Simulation summary

Calculations on HgZnSe$_{2}$ in No. 160 with DFT-LDA yield a theoretical E$_{LUMO}$ − E$_{HOMO}$ of 0.000 eV.

Calculations on substitutional chlorine in trigonal selenium (sublattice concentration 1/27) with PBE+D3(BJ) yield a theoretical E$_{LUMO}$ − E$_{HOMO}$ of 0.000 eV.

With GGA-PBEsol, we obtain for a neutral vacancy on the copper sublattice in ScCu$_{2}$InO$_{4}$ in No. 164 (simulation box of 32 atoms) a theoretical E$_{LUMO}$ − E$_{HOMO}$ of 0.000 eV.

Calculations on a neutral vacancy on the tin sublattice (site 3 of 4) in Sn$_{4}$Ge$_{7}$Si in No. 156 (simulation box of 36 atoms) with rev-vdW-DF2 yield a theoretical E$_{LUMO}$ − E$_{HOMO}$ of 0.000 eV.